HSE06 predicts that Mg at the Al position adjacent to a vacancy on the O sublattice in theta-aluminum(III) oxide has a metastable (+1/0) defect level above the top of the valence band of 4.00 eV, a metastable (+1/0) defect level below the bottom of the conduction band of 2.57 eV, a metastable (0/-1) defect level above the top of the valence band of 3.53 eV and a metastable (0/-1) defect level below the bottom of the conduction band of 3.04 eV.

r2SCAN predicts that N at the O position adjacent to S at the O position in monoclinic hafnium(IV) oxide (remark: N_O–S_O(+7) has rearranged away from the named sites; N_O–S_O(+7) may not be converged; a level of N_O–S_O may be missing) has a metastable (+7/+6) defect level above the top of the valence band of 1.26 eV.